First-principles data

Compound & Symmetry & System & Functional & Remark & Result \\
\hline
PuIn3 & Pm-3m & - & OFR2 & - & volume 24.1 Å³/atom \\
Mg6Pd2AlGa & Pmm2 & +0.5% strain applied along the [010] axis & SevenNet-0 (machine-learned potential) & doubtful: it relaxed to a cell whose proportions differ from the given one's by over 8% & strain energy Es 0.063 meV/atom; uniaxial tensile stress (negative in compression) 0.209 GPa \\
La2Sc4As2S & Cm & ε_biax = -2.4% in the (001) plane & DFT-PBEsol & - & volume 22.4 Å³/atom \\
K2H2Te & C2/c & - & DFT-HSE06 & - & formation energy -0.68 eV atom⁻¹ \\
Sn5S2Se2Te & R3m & P = 2 GPa & MS0 & - & volume 25.9 Å³/atom \\
Sc2Al3SiGe & P-1 & biaxially strained by +4.5% in the (001) plane, cell otherwise fixed & DFT-r2SCAN & - & average DOS within approximately ±0.4 eV of the Fermi level 0.317 states/eV per atom; strain energy Es 46.04 meV/atom; mean in-plane normal stress in the tension-positive convention 8.339 GPa \\
CrFe5Si2 & I4/mmm & - & PBEsol+DMFT & - & maximum long-time d-shell magnetic moment in the paramagnetic phase 1.592 μ_B; max. instantaneous d moment 2.257 μ_B; quasiparticle mass enhancement 2.216 \\
MoMnAs & P4/nmm & -1.5% strain applied along the [100] axis & EV93 & - & calculated E_gap 0.00 eV \\